DFT results

* bulk solid phase of MgF₂ (P42/mnm), etch reaction MgF2(s) + Hacnac(g) → MgF(acnac)(g) + HF(g) (acnac = 4-iminopent-2-en-2-olate): ωB97M-V//r²SCAN+rVV10 (remark: only r2SCAN+rVV10 has a lab check's verdict) overall reaction energy per atom removed 3.54 eV